Computed values

amorphous InGaZnO4 with a low mass density of 5.53 g cm⁻³, Ga atom (bonded to 4 O; to 5 O without the defect; 2.54 Å from the defect) at an O vacancy (charge 0; the missing O was bonded to 1 In, 2 Ga and 1 Zn; nearest metals Ga at 1.7 Å, Zn at 1.8 Å, In at 2.4 Å, Ga at 2.5 Å and Ga at 3.4 Å); LAK on r2SCAN geometries (remark: such values missed their lab check; a learned potential made the glass); ⁷¹Ga quadrupolar coupling constant C_Q: 4.0 MHz
dried a-SiO2 slab with a free OH coverage of 1.4 nm⁻² and strained Si exposed at the surface, P atom (bonded to 3 O and C) of intact adsorbed BuPO3H2, coverage 0.69 per nm²; r2SCAN ΔSCF on r2SCAN+rVV10 geometries (remark: its lab check passed, but had no case like this; one small patch, and a learned potential made the glass; the surface is metastable, as it has a lower form; at best metastable, as a reacted form is lower); P 2p3/2 XPS binding energy referred to the vacuum level of the surface before adsorption and calibrated to a single measured peak: 140.61 eV